Computed values

formula & space group & case & method & remark & result \\
\hline
unmodified AlN (10-10) surface & - & ordered monolayer of the phosphonic acid C7H9O3P (R-PO(OH)2 → RPO3H* + H*, R = benzyl, H* on a surface anion), 4.32 × 10¹⁴ molecules/cm², 2 per cell & optB88-vdW on rev-vdW-DF2 geometries & not checked against measurements; protons moved, so the layer isn't quite the equation's product; the molecules pull a cation off the surface, and may etch it & reaction energy per molecule relative to the uncoated surface and gas-phase molecules (negative = favorable) -6.31 eV \\
monoclinic HfO2, space group P21/c, with Ca on 6.25% and Ta on 12.5% of cation sites & - & relaxed lattice parameters and positions (zero stress), one Hf26Ta4Ca2O64 SQS, no configurational averaging & r²SCAN+rVV10 & - & Q_Bader(Ta), mean 3.02 e; Q_Bader(Hf), mean 2.72 e; Q_Bader(Ca), mean 1.58 e; Q_Bader(O), mean -1.34 e \\
amorphous ternary oxide containing indium and zinc in a mole ratio of 1 to 3 & - & Zn atom (bonded to 4 O; 2.48 Å from the defect) at interstitial H (charge +1; as a hydroxyl; nearest metals Zn at 2.3 Å, Zn at 2.5 Å, In at 2.8 Å, In at 2.8 Å and In at 3.0 Å) & DFT (r2SCAN) & not checked against measurements; a learned potential made the glass; includes a lasting rearrangement of the glass; without the cell's charged background, about 0.2 eV higher per unit of positive charge; with the core hole its sign may differ & initial-state zinc 1s core-electron binding energy minus its mean value in the film without defects -0.01 eV; initial-state Zn 1s core-level binding energy shift relative to the same atom in the defect-free structure -0.23 eV \\
Al2La in amorphous form & - & quenched from the melt & LDA on PBEsol geometries & a learned potential made the glass & electronic density of states at the Fermi energy 0.66 states/(eV atom); energy above the Fd-3m crystal 0.234 eV/atom \\
regular Si-Si bond with an added O atom near the Si4O5N2/Si(001) interface & - & distance from interface 2 into the amorphous Si4O5N2: 0.1 Å & DFT (r2SCAN) & one site in one model; one charge is only metastable; the same calculation in HSE06 missed its lab check & (+2/+1) charge transition level above the Si VBM -0.11 eV \\
the reaction AlH2* + NiCl2* → AlH2Cl* + NiCl* on Al-terminated Ni2Al3(10-11) & - & - & rev-vdW-DF2 & this method puts whole depositions too far uphill & ΔE_r (each adsorbed species calculated separately) -0.13 eV \\
Cu(100) (clean surface) & - & C atom (in C6H5CoO; bonded to H, 2 C and Co; one of 5 alike) of the adsorbed product of the step CoCp(CO)2 → Co(C5H5)(CO)* + CO*, surface concentration Γ = 0.99 nm⁻² & r²SCAN ΔSCF on r²SCAN+rVV10 geometries & not checked against measurements; the product may have lower forms & core-level C 1s binding-energy shift (relative to C bonded to H, 2 C and Co in gaseous CoCp(CO)2, after adding the adsorbate-free surface's work function) -1.67 eV; initial-state part of the C 1s shift (relative to C bonded to H, 2 C and Co in gaseous CoCp(CO)2, after adding the adsorbate-free surface's work function) 0.45 eV; final-state (screening) part of the C 1s shift (relative to C bonded to H, 2 C and Co in gaseous CoCp(CO)2, after adding the adsorbate-free surface's work function) -2.12 eV \\
amorphous In-Ga-Zn-O (In:Ga:Zn = 4:1:1) & - & O atom (bonded to 3 In and 1 Ga at 1.87 to 2.45 Å), quenched structure 7, no defects & HSE06 on r²SCAN geometries & such values missed their lab check; a learned potential made the glass & ¹⁷O quadrupole coupling C_Q (eQV_zz/h) 3.34 MHz \\
monoclinic ZrO2(-111) hydroxylated to 4.5 bridged OH groups/nm² & - & N atom (bonded to 2 C and Ta; one of 5 alike) of intact adsorbed Ta(NMe2)5, surface concentration Γ = 0.75 nm⁻² & HSE06 ΔSCF on r²SCAN+rVV10 geometries & its lab check passed, but had no case like this; at best metastable, as a reacted form is lower; a bond of the surface opens & N 1s BE (vs. E_vac of the adsorbate-free surface, one-point calibration to experiment) 401.67 eV \\
MoSi2 & I4/mmm & substitutional iridium on the molybdenum site, Δμ_i ≤ 0 and vacancy E_f ≥ 0 as the only bounds on the rich limits, no limits from other compounds & PBEsol on r²SCAN geometries & not checked against measurements; may not be converged with the cell's size & solution energy of Ir under Mo-rich conditions, relative to bulk Ir 1.23 eV; solution energy of Ir under Si-rich conditions, relative to bulk Ir -0.58 eV \\
In vacancy near the HfO2/InAs(001) interface with In termination & - & within the InAs layer, 1.0 Å from its lower (001) face (cation-terminated) adjoining HfO2 at interface 2, first shell 2 As + 2 O & hybrid DFT (HSE06) & one site in one model; the defect moves or rebonds away from this site; this method missed its lab check & isotropic hyperfine coupling constant A_iso of the 115In nucleus with the most spin density, charge state +2 3531.1 MHz \\
clean (0001) surface of β-Si3N4 & - & C atom (bonded to 2 H, O and C; C-O 1.41 Å, C-C 1.51 Å; one of 2 alike) of intact adsorbed Si(OEt)4, surface concentration Γ = 0.67 nm⁻² & r²SCAN on r²SCAN+rVV10 geometries & the surface is metastable, as it has a lower form; partly dissociated, with a bond stretched by over 18% & atoms-in-molecules (AIM) charge on C in the ground state 0.54 e; net Bader charge of the core-ionized carbon atom, core-hole charge included -0.54 e; change in adsorbate Bader electron population from the ground state to the core-hole state (overestimates electron transfer) 0.17; initial-state ΔBE(C 1s) range across like atoms (max − min) 0.27 eV \\
perovskite BaTiO3 with 2 Nd for Ba and 2 Al for Ti in 8 formula units & - & one quasi-random cell, stress-free, space group Cm, pseudocubic axes a ≤ b ≤ c, single domain at 0 K and fixed strain & DFT (LDA) & the same calculation in r2SCAN+rVV10 missed its lab check; a very soft mode makes the permittivity uncertain along one axis; the cell is polar, so this may be a frozen ferroelectric's response & smallest principal static dielectric constant ε_s,min 69.3; second-largest eigenvalue of the total (electronic + ionic) dielectric tensor 91.6; maximum principal static relative permittivity 510 \\
gaseous InClBr & - & name: bromochloroindium & binary-encounter-Bethe (BEB) theory on G0W0 levels//ωB97X-D3(BJ) & not checked against measurements & Maxwellian electron-impact ionization rate coefficient at T_e = 2 eV 4.3e-16 m³/s; Maxwellian electron-impact ionization rate coefficient at T_e = 3 eV 3.4e-15 m³/s; Maxwellian electron-impact ionization rate coefficient at T_e = 5 eV 2.1e-14 m³/s; Maxwellian electron-impact ionization rate coefficient at T_e = 10 eV 9.6e-14 m³/s \\
AlH3(N(CH3)3) adsorbed on Mo(110) precovered with 2.3 (Cp) per nm² & - & lateral cell area: 1.75 nm² & rev-vdW-DF2 & it may split as it lands & shortest adsorbate-to-substrate Al–Mo bond distance 2.57 angstrom; shortest adsorbate-to-substrate H–Mo bond distance 1.85 angstrom; Al–N bond length in the adsorbate 2.06 angstrom; r_max(C–N), adsorbate-internal bonds 1.49 angstrom; r_max(Al–H), adsorbate-internal bonds 1.80 angstrom \\
MgZn7Se8 & F-43m & Br on Se's site, an ordered alloy, on the 16e site with 3 Zn + 1 Mg neighbours at a mean 2.47 Å & r²SCAN with HSE06 band edges & this method missed its lab check & maximum stable charge state 1 e; minimum stable charge q_min 0.00 e \\
Al8SbAs7 & F-43m & S on As's site, an ordered alloy, on the 24g site with 4 Al neighbours at a mean 2.47 Å & r²SCAN with HSE06 band edges + a hydrogenic model with r²SCAN's band mass & this method missed its lab check & donor level (+/0) above E_v 1.62 eV; donor level (+/0) below E_c 0.03 eV \\
gas-phase reaction Ru(cyclo[CHCHCHCHN])(EtCp) + Si(CH3)(OSiH3)3 → Ru(cyclo[CHCHCHCHN])(CH3) + Si(OSiH3)3(cyclo[C(CH2CH3)CHCHCHCH]) & - & second reactant: a molecular model of a methyl; surface modeled: a low-k organosilicate & PBE0-D3(BJ)//ωB97X-D3(BJ) & not checked against measurements & singlet TS enthalpy at 298 K with respect to the isolated reactants (step 2 of 2) 294.6 kJ mol⁻¹ \\
amorphous Ga-Zn oxide (Ga:Zn = 1:5) & - & O atom (bonded to 4 Zn; 3.36 Å from the defect) at an O vacancy holding two H (charge 0; as two H on metals; the missing O was bonded to 1 Ga and 3 Zn; nearest metals Ga at 1.8 Å, Zn at 2.0 Å, Zn at 2.7 Å, Zn at 2.8 Å and Zn at 3.1 Å) & DFT (r2SCAN) & not checked against measurements; a learned potential made the glass; with the core hole its sign may differ & initial-state oxygen 1s core-electron binding energy minus its mean value in the film without defects 0.13 eV; initial-state O 1s core-level binding energy shift relative to the same atom in the defect-free structure 0.02 eV \\
ordered Hf0.5Zr0.5O2 & Pc & complex of substitutional aluminum on the zirconium site and substitutional nitrogen on the oxygen site, polar orthorhombic phase, Hf and Zr in alternate (001) planes, charge +3, at a 3-fold site of O, C1 symmetry, atom: the defect's N, with 2 O and 1 Al as neighbours & DFT (r2SCAN) & - & on-site force constant along the stiffest axis (all other atoms fixed) 45.2 eV/Å²; intermediate principal value of the onsite force-constant tensor Φ_ii (all other atoms clamped) 28.9 eV/Å²; lowest eigenvalue of the single-atom Hessian (all other atoms frozen) 8.89 eV/Å² \\
reaction Ti(N(CH3)2)2Cl2* → Ti(N(CH3)2)2Cl* + Cl* on Al-terminated Al3Ti(110) precovered with 8.6 C per nm² & - & lateral cell area: 1.4 nm² & r²SCAN+rVV10//rev-vdW-DF2 & the same calculation in rev-vdW-DF2 missed its lab check on clean surfaces' barriers; the layer has a lower arrangement that the search missed; the barrier may be too high, as the path starts above the reactants' lowest state; the surface itself rearranges; counts from the reactant's rearranged layer; may include a further rebuilding of the surface; the barrier may be too low, as DFT didn't follow the whole path & E_TS − E(gas-phase reactant) -3.59 eV; TS energy shift, covered minus clean surface, gas-referenced -1.79 eV \\
As dangling bond (back-bonded to two Ga and one Al) near the Al2O3/As-terminated GaAs(001) interface & - & 1.0 Å into the GaAs from interface 2, the lower As-terminated (001) face of GaAs against Al2O3, total charge 0, reaction: As-H + H2O → As-OH + H2 & r²SCAN + transition-state theory with a kT/h prefactor & one path at one site in one model; more than one step, with one saddle converged; not checked against measurements & log10 of the ZPE-corrected forward rate constant in s⁻¹ at 125 °C -21.1; log10 of the ZPE-corrected forward rate constant in s⁻¹ at 400 °C -6.9; log10 of the reverse-reaction rate per second with zero-point vibrational energy correction, 125 °C -24.4; log10 of the reverse-reaction rate per second with zero-point vibrational energy correction, 400 °C -8.9 \\
amorphous Hf2Si2O5N2 & - & reaction Si-O + HCl → Si-Cl + H-O of one molecule with one Si-O bond, at one 1.61 Å bond picked for a low transition state, with the attacked Si bonded to 3 O and 1 N, and the leaving O to 2 Si at an angle of 176° to the bond & PBE0-D3(BJ) on r²SCAN+rVV10 geometries & a learned potential made the glass; the attacked bond doesn't fully break & calculated band gap E_g of the simulation cell (Γ point, product) 5.00 eV \\
ScBr3·HN(CH3)2 adduct preceding gas-phase protolysis to Sc(N(CH3)2)Br2 and HBr & - & calculated as a singlet & r²SCAN-D4//ωB97X-D3(BJ) & not checked against measurements & H − H(separated reactants) at 298 K -173.8 kJ mol⁻¹ \\
hydroxylated MgO(111), with 13.1 bridging OH per nm² & - & reaction O-H* + Ti(NMe2)4 → O-Ti(NMe2)3* + HNMe2 (first ligand exchange), lateral cell size 0.91 nm² & r²SCAN+rVV10 & crowded by its periodic images & TS bond length of the new H-N bond 1.39 angstrom; TS bond length of the new Ti-O bond 1.91 angstrom; saddle-point distance R(O···H) of the bond broken in the reaction 1.18 angstrom; saddle-point distance R(Ti···N) of the bond broken in the reaction 2.32 angstrom; lower limit for the imaginary reaction-coordinate frequency of the activated complex 1110 cm⁻¹ \\
reaction IrCp(CO)2* → IrCp(CO)* + CO* on Ir(111) precovered with 7.4 O per nm² & - & lateral cell area: 1.61 nm² & harmonic transition-state theory on rev-vdW-DF2 & this method missed its lab check on clean surfaces' barriers; may be too fast, as any rise to the separated fragments isn't counted & log10 k_fwd (s⁻¹) at 200 °C 11.5; log10 k_fwd (s⁻¹) at 300 °C 11.6; log10 k_fwd (s⁻¹) at 400 °C 11.7; base-10 logarithm of the reaction probability per incident gas molecule at 300 °C, if not blocked by the layer 0.0 \\
an extra P atom in amorphous Ru46W28N26 & - & relaxed from the largest voids, mean over sites & DFT (r2SCAN) & a learned potential made the glass & Bader charge of P at the transition state of the easiest hop -0.02 e; Bader atomic volume of P at the saddle point of the lowest-barrier jump 13.8 Å3; magnetic moment on P at the transition state for the lowest-energy-barrier hop 0 μ_B; shortest interatomic distance to P at the saddle point of the minimum-barrier jump 2.12 angstrom \\
monoclinic HfO2 & P21/c & complex of substitutional niobium on the hafnium site and substitutional silicon on the hafnium site, μ_tot(q = -2) = 1 μB, μ_tot(q = -3) = 2 μB & hybrid DFT (HSE06) & may be a broken-symmetry spin state; the pair isn't bound at some charges & triple acceptor level (2-/3-) above E_v 5.23 eV; triple acceptor level (2-/3-) below E_c 0.49 eV \\
gaseous SnCl2(NEtMe) & - & name: dichloro(ethylmethylamido)tin & G0W0@ωB97X-D3(BJ)//ωB97X-D3(BJ) & not checked against measurements & negative of the energy of occupied level 19 relative to vacuum, counted from the highest, degenerate levels grouped 16.7 eV; negative of the energy of occupied level 20 relative to vacuum, counted from the highest, degenerate levels grouped 17.2 eV; negative of the energy of occupied level 21 relative to vacuum, counted from the highest, degenerate levels grouped 17.5 eV; negative of the energy of occupied level 22 relative to vacuum, counted from the highest, degenerate levels grouped 20.3 eV; negative of the energy of occupied level 23 relative to vacuum, counted from the highest, degenerate levels grouped 22.7 eV; negative of the energy of occupied level 24 relative to vacuum, counted from the highest, degenerate levels grouped 23.6 eV \\
α-cristobalite SiO2(101) with 4.9 single Si-OH groups per nm² & - & reaction CoCp(CO)2 → Co(C5H5)(CO)* + CO (neutral ligand's displacement), lateral cell area of 1.63 nm² & transition-state theory on r²SCAN+rVV10 & not checked against measurements; the products lie above the transition state & log₁₀ of the rate of crossing the barrier from the gas, per free site, in s⁻¹, at p = 1 Torr and T = 100 °C -14.6; log₁₀ of the rate of crossing the barrier from the gas, per free site, in s⁻¹, at p = 1 Torr and T = 200 °C -11.3; log₁₀ of the rate of crossing the barrier from the gas, per free site, in s⁻¹, at p = 1 Torr and T = 300 °C -9.2; log₁₀ of the rate of crossing the barrier from the gas, per free site, in s⁻¹, at p = 1 Torr and T = 400 °C -7.6; log10(k/s⁻¹) from the adsorbed state at 100 °C -11.5; log10(k/s⁻¹) from the adsorbed state at 200 °C -6.2 \\
reaction in water in which H2O2, acting with HCl, oxidizes the Ge–Si bond of Ge(SiH3)3-SiH3 (a molecular model of SiGe) & - & +3 explicit H2O, [preassociated etchant] = 1 M, one-step oxidation & PBE0-D3(BJ)/SMD//B3LYP-D4 & this method missed its lab check; ωB97M-V's barriers for Ge and SiGe are far above those from measured etch rates & activation free energy at 25 °C (largest rise from the reactants or any earlier minimum) 121.1 kJ mol⁻¹; base-10 logarithm of the per-bond Eyring rate in s⁻¹ at 25 °C and a pre-associated etchant concentration of 1 mol L⁻¹ -8.4 \\
In atom occupying an W site in amorphous Ni55W45 & - & site-averaged & RPBE on r²SCAN geometries & not checked against measurements; a learned potential made the glass; some hops end in hardly any well; only 1 site gave a value; sites were chosen for an easy hop of the host's atom & energy barrier for hopping into an adjacent W vacancy 0.16 eV \\